Q: What does GGA-PBE give for a (110)-oriented surface of zinc-blende Si0.5Ge0.5 (F-43m) (hydrogen-terminated film, 7.9 Å thick)?
A: The distance between the film's outermost nuclei other than H is 5.868 Å and the shortest distance between two atoms other than H is 2.403 Å.